{"formula": "H-phase AlTi₂N", "xc": "r2SCAN", "wavelength of the dip in R(λ) [nm]": 630, "R_min at the reflectivity dip [%]": 43}
{"formula": "tetragonal Rh₂TaSc", "sg": "P4/mmm", "xc": "r2SCAN", "wavelength of the dip in R(λ) [nm]": 390, "R_min at the reflectivity dip [%]": 42}